formula  symmetry  case  theory  result  experimental value
monoclinic NaOCN  No. 8  spin polarization neglected  DFT-r2SCAN  crystallographic density D_x 1.97 g/cc; cohesive energy (E_coh) 5.12 eV per atom  -
tetragonal Nb54O  No. 123  spin polarization neglected  DFT-r2SCAN  crystallographic density D_x 8.52 g/cc; cohesive energy (E_coh) 6.42 eV per atom; density of states at the Fermi level 1.317 per eV per atom  -
Y7CuMn8Te8O48  P1  -  r2SCAN+U  crystallographic density D_x 5.48 g/cc; decomposition energy ΔE_d (compound minus competing phases) 11 meV atom⁻¹  -
PrCu4Al8  I4/mmm  -  DFT-r2SCAN  crystallographic density D_x 5.09 g/cc; decomposition energy ΔE_d (compound minus competing phases) 1 meV atom⁻¹; density of states at the Fermi level 0.24 per eV per atom  -
cubic perovskite BaMnO3  -  -  r2SCAN+U  crystallographic density D_x 6.69 g/cc; decomposition energy ΔE_d (compound minus competing phases) 146 meV atom⁻¹  BaMnO3 (β, hexagonal, P63/mmc): density 6.11 g/cm³ (X-ray density)
monoclinic La6Ir3Ga  No. 11  -  DFT-r2SCAN  crystallographic density D_x 8.20 g/cc; decomposition energy ΔE_d (compound minus competing phases) 25 meV atom⁻¹; cohesive energy (E_coh) 5.48 eV per atom; density of states at the Fermi level 0.60 per eV per atom  -
monoclinic Cu2B2SeS3  No. 5  -  DFT-r2SCAN  crystallographic density D_x 4.57 g/cc; decomposition energy ΔE_d (compound minus competing phases) 21 meV atom⁻¹; cohesive energy (E_coh) 4.32 eV per atom  -
rhombohedral GaSiSe  No. 166  -  DFT-r2SCAN  crystallographic density D_x 4.09 g/cc; decomposition energy ΔE_d (compound minus competing phases) 3 meV atom⁻¹; cohesive energy (E_coh) 3.80 eV per atom  -